Calculated properties

CaAgGa3 (space group No. 119) by DFT-LDA => ΔEf -0.42 eV per atom